Computed values

formula & symmetry & case & functional & electron affinity χ [eV] \\
\hline
trigonal SrMgCoF₆ (101̄0) surface & #163 & outermost layer a half-occupied layer of Sr₂F₄, subsurface MgCo, from the bulk band edges & DFT-HSE06 & 1.51 \\